mBEEF run on WPd2Pt6 [Immm] (remark: doubtful: it includes the strain energy of another functional's geometry) finished: energy of mixing from WPt8 and WPd8 in the I4/mmm structure = -11.89 meV/atom